First-principles data

## LaCu2Si2 [I4/mmm]
r2SCAN results
interband ε2 (0.5 eV): 13
interband ε2 (0.75 eV): 18
interband ε2 (1 eV): 15
interband ε2 (1.25 eV): 19
interband ε2 (1.5 eV): 19
interband ε2 (2 eV): 16

## MgPdGa [Pnma]
r2SCAN results
interband ε2 (0.5 eV): 59
interband ε2 (0.75 eV): 58
interband ε2 (1 eV): 41
interband ε2 (1.25 eV): 33
interband ε2 (1.5 eV): 21
interband ε2 (2 eV): 15

## Sc2CoZn [P4/mmm]
r2SCAN results
interband ε2 (3 eV): 12
interband ε2 (5 eV): 8.5

## SrIn6Sn2 [P-3m1]
r2SCAN results
interband ε2 (3 eV): 7.9
interband ε2 (5 eV): 2.4

## BiU3N4 [P4/mmm]
r2SCAN results
interband ε2 (0.5 eV): 35
interband ε2 (0.75 eV): 28
interband ε2 (1 eV): 25
interband ε2 (1.25 eV): 15
interband ε2 (1.5 eV): 12
interband ε2 (2 eV): 14

## Zr6P5 [C2/m]
r2SCAN results
interband ε2 (3 eV): 11
interband ε2 (5 eV): 8.4

## Ca2Au3Ga4Sb [P-4m2]
r2SCAN results
interband ε2 (3 eV): 14
interband ε2 (5 eV): 5.1

## TiVMn2 [P4/mmm]
r2SCAN results
interband ε2 (0.5 eV): 50
interband ε2 (0.75 eV): 40
interband ε2 (1 eV): 34
interband ε2 (1.25 eV): 26
interband ε2 (1.5 eV): 22
interband ε2 (2 eV): 17

## Sc4Bi2O [I4/mmm]
r2SCAN results
interband ε2 (0.5 eV): 44
interband ε2 (0.75 eV): 39
interband ε2 (1 eV): 19
interband ε2 (1.25 eV): 15
interband ε2 (1.5 eV): 13
interband ε2 (2 eV): 7.8

## HfRhIrSn [F-43m]
r2SCAN results
interband ε2 (3 eV): 18
interband ε2 (5 eV): 16

## Rh2ZnGa [Fm-3m]
r2SCAN results
interband ε2 (0.5 eV): 12
interband ε2 (0.75 eV): 12
interband ε2 (1 eV): 14
interband ε2 (1.25 eV): 14
interband ε2 (1.5 eV): 15
interband ε2 (2 eV): 16

## PrIr3B2 [P6/mmm]
r2SCAN results
interband ε2 (3 eV): 16
interband ε2 (5 eV): 11

## HfTaTe4 [C2/m]
r²SCAN+rVV10 results
interband ε2 (0.5 eV): 16
interband ε2 (0.75 eV): 18
interband ε2 (1 eV): 16
interband ε2 (1.25 eV): 14
interband ε2 (1.5 eV): 8.6
interband ε2 (2 eV): 6.1

## ScFe4P12 [Im-3]
r2SCAN results
interband ε2 (0.5 eV): 16
interband ε2 (0.75 eV): 5.6
interband ε2 (1 eV): 4.0
interband ε2 (1.25 eV): 10
interband ε2 (1.5 eV): 16
interband ε2 (2 eV): 13

## ScNiZn2 [F-43m]
r2SCAN results
interband ε2 (0.5 eV): 65
interband ε2 (0.75 eV): 36
interband ε2 (1 eV): 41
interband ε2 (1.25 eV): 25
interband ε2 (1.5 eV): 16
interband ε2 (2 eV): 12

## BaCd2 [Imma]
r2SCAN results
interband ε2 (3 eV): 8.4
interband ε2 (5 eV): 2.9

## Sc3Ru3AlGe2 [P-62m]
r2SCAN results
interband ε2 (0.5 eV): 4.7
interband ε2 (0.75 eV): 7.9
interband ε2 (1 eV): 26
interband ε2 (1.25 eV): 26
interband ε2 (1.5 eV): 24
interband ε2 (2 eV): 19

## FeVSe2 [P-4m2]
r²SCAN+rVV10 results
interband ε2 (3 eV): 11
interband ε2 (5 eV): 5.8

## beta-TiFeH [Pmma]
r2SCAN results
interband ε2 (3 eV): 21
interband ε2 (5 eV): 9.5

## ScHf2Pd9 [P4/mmm]
r2SCAN results
interband ε2 (0.5 eV): 7.4
interband ε2 (0.75 eV): 1.5
interband ε2 (1 eV): 1.3
interband ε2 (1.25 eV): 4.5
interband ε2 (1.5 eV): 12
interband ε2 (2 eV): 34

## ScZnGa5 [P4/mmm]
r2SCAN results
interband ε2 (0.5 eV): 102
interband ε2 (0.75 eV): 76
interband ε2 (1 eV): 52
interband ε2 (1.25 eV): 52
interband ε2 (1.5 eV): 43
interband ε2 (2 eV): 27

## Hf2Te3 [R-3]
r²SCAN+rVV10 results
interband ε2 (0.5 eV): 20
interband ε2 (0.75 eV): 25
interband ε2 (1 eV): 19
interband ε2 (1.25 eV): 14
interband ε2 (1.5 eV): 11
interband ε2 (2 eV): 9.1

## Ca4Rh7Sb6 [Im-3m]
r2SCAN results
interband ε2 (0.5 eV): 45
interband ε2 (0.75 eV): 46
interband ε2 (1 eV): 30
interband ε2 (1.25 eV): 30
interband ε2 (1.5 eV): 27
interband ε2 (2 eV): 18

## YCu6Ga4 [P-6m2]
r2SCAN results
interband ε2 (3 eV): 10
interband ε2 (5 eV): 7.3